DFT results

## orthorhombic iron(II) sulphate (Cmcm), lattice fixed to that of FeSeO₄
r2SCAN meta-GGA results
largest local spin magnetic moment μ_spin: 3.346 μ_B
experimental value: unstrained FeSO4 (CrVO4 type, Cmcm): ordered moment = 4.1 μB (for Fe)